Formula & Functional & Remark & Thermochemical threshold energy at 0 K [eV] \\
\hline
the gas-phase dissociative electron attachment e⁻ + HfI → Hf + I⁻ & B2GP-PLYP-D3(BJ)//ωB97X-D3(BJ) & not checked against measurements; spin-contaminated; an atom's spin-orbit lowering may be too small & 0.65 \\
gas-phase electron-impact dissociative ionization e + Re(OH)2 → Re(OH)⁺ + OH + 2e & ωB97M-V//ωB97X-D3(BJ) & not checked against measurements; includes a large, rough spin-orbit shift; a ground state's spin is unsure & 12.50 \\